Ba<sub>2</sub>CuAu<sub>2</sub> (C2/m); DFT-r2SCAN; elastic shear modulus 16.1 GPa; Young's modulus (Y) 42.4 GPa; Poisson's coefficient ν 0.32; density 8.23 g cm⁻³; K 38.0 GPa; universal elastic anisotropy index 0.17
double perovskite Ca<sub>2</sub>ScOsO<sub>6</sub>; DFT-r2SCAN; elastic shear modulus 90.2 GPa; Young's modulus (Y) 230 GPa; Poisson's coefficient ν 0.28; density 5.73 g cm⁻³; K 172 GPa; universal elastic anisotropy index 0.18
Pt<sub>2</sub>RhAl (Fmmm); DFT-r2SCAN; elastic shear modulus 64.2 GPa; Young's modulus (Y) 177 GPa; Poisson's coefficient ν 0.38; density 15 g cm⁻³; K 237 GPa; universal elastic anisotropy index 1.7
BaAg<sub>2</sub>SnSe<sub>2</sub>S<sub>2</sub> (C2); r2SCAN+rVV10; elastic shear modulus 15.9 GPa; Young's modulus (Y) 41.8 GPa; Poisson's coefficient ν 0.32; density 5.48 g cm⁻³; K 35.5 GPa; universal elastic anisotropy index 0.59
La<sub>2</sub>CoRuSi<sub>2</sub> (P-4m2); DFT-r2SCAN; elastic shear modulus 41.7 GPa; Young's modulus (Y) 102 GPa; Poisson's coefficient ν 0.22; density 6.59 g cm⁻³; K 49.1 GPa; universal elastic anisotropy index 2.6
cubic pyrochlore yttrium pyrogermanate; DFT-r2SCAN; elastic shear modulus 124 GPa; Young's modulus (Y) 312 GPa; Poisson's coefficient ν 0.26; density 5.93 g cm⁻³; K 216 GPa; universal elastic anisotropy index 0.01
C<sub>8</sub>H<sub>8</sub>Cl<sub>2</sub>N<sub>4</sub> (P-1); r2SCAN+rVV10; elastic shear modulus 6.4 GPa; Young's modulus (Y) 16.4 GPa; Poisson's coefficient ν 0.29; density 1.69 g cm⁻³; K 12.6 GPa; universal elastic anisotropy index 2.0
BaBiNbO6 (barium bismuth niobium oxide) (P-31c, #163); DFT-r2SCAN; elastic shear modulus 31.2 GPa; Young's modulus (Y) 82.9 GPa; Poisson's coefficient ν 0.33; density 5.94 g cm⁻³; K 71.3 GPa; universal elastic anisotropy index 1.7
Y<sub>5</sub>CuAl<sub>4</sub> (P4/mmm); DFT-r2SCAN; elastic shear modulus 32.3 GPa; Young's modulus (Y) 83.5 GPa; Poisson's coefficient ν 0.29; density 4.46 g cm⁻³; K 67.1 GPa; universal elastic anisotropy index 4.5
LaYAu<sub>2</sub>Ge<sub>2</sub> (P3m1); DFT-r2SCAN; elastic shear modulus 46.1 GPa; Young's modulus (Y) 119 GPa; Poisson's coefficient ν 0.29; density 9.48 g cm⁻³; K 88.2 GPa; universal elastic anisotropy index 0.41
Ca4Cu3Au (Pmm2); DFT-r2SCAN; elastic shear modulus 20.7 GPa; Young's modulus (Y) 53.5 GPa; Poisson's coefficient ν 0.29; density 4.72 g cm⁻³; K 43.0 GPa; universal elastic anisotropy index 0.25
BaVS<sub>3</sub> (barium vanadium sulfide) (Cc); DFT-r2SCAN; elastic shear modulus 19.4 GPa; Young's modulus (Y) 49.4 GPa; Poisson's coefficient ν 0.27; density 3.98 g cm⁻³; K 34.4 GPa; universal elastic anisotropy index 1.1; vs measured: BaVS3 (hexagonal, P63/mmc): density = 4.28 g/cm³ (X-ray diffraction)